[r2SCAN meta-GGA] RuAl (Pm-3m), W occupying the Al site at the (110) glide plane, sheared to the top of the [001] slip barrier, (remark: not checked against measurements; the reference site may not be converged; this method probably overstates the magnetism; the straight path's top, though a path that relaxes sideways is lower): E_seg at the site nearest the fault plane, negative for binding = 1.101 eV, E_seg at the most stable site near the fault, negative for binding = 0.014 eV
[PBEsol on rescaled r2SCAN geometries (VASP)] Al (Fm-3m), Cu_Al at the (111) intrinsic stacking fault (remark: not checked against measurements): E_seg at the site nearest the fault plane, negative for binding = 0.045 eV, E_seg at the most stable site near the fault, negative for binding = -0.022 eV